First-principles data

| crystal | symmetry | case | functional | result |
|---|---|---|---|---|
| cubic MnCoPtAl | F-43m, cubic | - | DFT (PBEsol) | DOS near EF (about ±0.4 eV) 0.327 states/eV per atom; spin polarization P close to the Fermi level 32.88 %; maximum local spin moment 3.309 μB |
| monoclinic Ag8Al3 | C2/m, monoclinic | - | DFT (PBEsol) | DOS near EF (about ±0.4 eV) 0.267 states/eV per atom |
| Ba2Mg3Zn | R-3m | Cd substituting for Mg, 1 in 12 | HSE06 hybrid DFT | DOS near EF (about ±0.4 eV) 0.801 states/eV per atom |
| tetragonal Ba2CuTeO6 | I4/mmm, tetragonal | - | HSE06 hybrid DFT | DOS near EF (about ±0.4 eV) 0.000 states/eV per atom; maximum local spin moment 0.799 μB |